Simulation summary

1. indium aluminum telluride (In2AlTe4) in I-42m: optB88-vdW electronic density of states near the Fermi level (within about 0.4 eV) 0.396 states/eV per atom
2. HgGa2Po4 in I-42m: PET-MAD-S 1.6 (machine-learned potential) G_Hill 13.83 GPa, E_Hill 36.19 GPa, single-crystal elastic constant C11 46.51 GPa, single-crystal elastic constant C12 32.32 GPa, single-crystal elastic constant C13 23.58 GPa, single-crystal elastic constant C33 37.00 GPa
3. ZrCo4Ge6 in I-42m: DFT-HSE06 computed band gap 0.00 eV
4. Ag2ZnSiO4 in Pc, Rh(Zn), substitution level 1/4: DFT-r2SCAN total spin magnetic moment of the cell 3 μB
5. magnesium cobalt germanide (Mg2Co2Ge) in P4/mbm: SevenNet-0 (machine-learned potential) single-crystal elastic constant C11 145.5 GPa, single-crystal elastic constant C12 166.8 GPa, single-crystal elastic constant C13 55.72 GPa, single-crystal elastic constant C33 115.8 GPa, single-crystal elastic constant C44 38.40 GPa
6. LiCdPSe4 in I-4, Cd(Li)^×, supercell of 35 atoms: DFT-r2SCAN average outward displacement of the defect's nearest neighbors 0.111 Å, maximum host-atom displacement 0.182 Å
7. YRhZn in P-62m, (10-10) surface, 18.3 Å film: r2SCAN+rVV10 specific surface energy 1.67 J m⁻²
8. cobalt germanide (CoGe) in Pnma, (100)-oriented surface, 8.0 Å slab: DFT-PBEsol vacuum work function 4.77 eV
9. cesium lithium cadmium oxide (CsLiCdO2) in P-1, (010)-oriented surface, 16.9 Å slab: SCAN+rVV10 E_vac − E_VBM 3.87 eV
10. Rb4CdP2 in R-3m, K substituting for Rb (9-fold site), 1 in 16: DFT-PBEsol computed widest band gap in the vicinity of the Fermi level 0.663 eV, computed ε(lowest unoccupied) − ε(highest occupied) 0.663 eV
11. strontium rhodium iridium germanide (SrRhIrGe2) in I-4m2, Vac(Ge)^×, 25-atom cell, μ_i = μ_i(pure element): PET-MAD-S 1.6 (machine-learned potential) defect formation energy 2.73 eV
12. alpha-GeTe in R3m, Fe(Ge), dopant: Fe, 12.5%: DFT-r2SCAN (remark: doubtful: the run may have ended in a false, metastable or unconverged electronic or spin state) total spin magnetic moment of the cell 3.904 μB
13. barium magnesium platinum germanide (BaMgPtGe2) in I-4m2, (100)-oriented surface, 8.8 Å slab: DFT-r2SCAN specific surface energy 0.84 J m⁻²
14. K4ZnSb2 in R-3m, (11-20) surface, 14.8 Å film: DFT-r2SCAN E_vac − E_VBM 3.09 eV
15. gold tin antimonide (AuSnSb) in P2_13: DFT-r2SCAN ΔH_f -0.10 eV per atom
16. zinc indium aluminum selenide (Zn3InAlSe6) in R3, Cl(Se) (next to 1 In and 3 Zn), substitution level 1/18: DFT-r2SCAN a-axis lattice constant 6.929 Å, lattice constant c 19.84 Å, mean dopant–neighbour distance over the 4 closest atoms 2.718 Å, relative change in volume per atom 0.785 %
17. In5AlAs3Sb3 in P3m1, Vac(As)^× (site 2 of 3), 36-atom cell, μ_i = μ_i(pure element): PET-OMat-S (machine-learned potential) defect formation energy 2.02 eV
18. intermetallic TiAuAl in I4mm: SCAN electronic density of states near the Fermi level (within about 0.4 eV) 0.561 states/eV per atom
19. iron nickel germanide (FeNiGe) in P6_3/mmc, (11-20)-oriented surface, 8.0 Å slab: DFT-PBEsol (remark: not the ground state) vacuum work function 4.85 eV
20. intermetallic MnFe2Al in I4/mmm, Zn(Al), substitution level 1/8: DFT-r2SCAN (remark: doubtful: the moment doesn't fit the electron count, so bands are partly filled on this k-mesh) computed ε(lowest unoccupied) − ε(highest occupied) 0.000 eV
21. intermetallic Hf2Pt9Bi in P4/mmm, Vac(Pt)^× (site 2 of 4), supercell of 24 atoms: DFT-r2SCAN average outward displacement of the defect's nearest neighbors -0.031 Å, maximum host-atom displacement 0.057 Å
22. Ga3NPAs (010) surface in Imm2, 3.7 Å slab: AM05 electron affinity (EA) 4.05 eV
23. V2MoAl in P42/mmc: DFT-HSE06 electronic density of states near the Fermi level (within about 0.4 eV) 0.714 states/eV per atom, single-crystal elastic constant C11 343.7 GPa, single-crystal elastic constant C12 134.2 GPa, single-crystal elastic constant C13 113.9 GPa, single-crystal elastic constant C33 314.9 GPa, single-crystal elastic constant C44 65.88 GPa
24. ZnIn2GeN4 (100) surface in I-42m, 4.8 Å slab: HISS computed band gap 0.23 eV